First-principles data

| crystal | system | theory | remark | vertical trap level above E_V of GaN, charge state +2 → +1 [eV] | E_relax after vertical transition (+2 → +1) [eV] | mass-weighted structural difference between the equilibrium geometries in charge states +2 and +1 [amu^½ Å] |
|---|---|---|---|---|---|---|
| V_N near the interface of coherently strained Al0.25Ga0.75N on GaN(0001) | 4.1 Å into the Al0.25Ga0.75N from interface 2, the N face, (000-1), of GaN against Al0.25Ga0.75N, at a site bonded to 1 Al + 3 Ga | HSE06 | one site in one model; a metastable level; this method missed its lab check | 1.37 | 1.00 | 3.7 |